First-principles data

| crystal | system | method | remark | E$_{t}$ − E$_{v}$ (+2/+1), a-InGaZn$_{4}$O$_{7}$ [eV] |
|---|---|---|---|---|
| O interstitial near the amorphous Al$_{2}$O$_{3}$/amorphous InGaZn$_{4}$O$_{7}$ interface | host a-Al$_{2}$O$_{3}$, depth from interface 1: 4.4 Å, bonded neighbors: 3 Al at q = +2, 4 Al at q = -2 | TASK | one site in one model; one charge is only metastable; the glass itself may hold the carrier; includes a wider rearrangement of the stack; the defect moves or rebonds away from this site; not converged with the cell's size; its depth differs with its charge; the same calculation in HSE06 missed its lab check | -0.73 |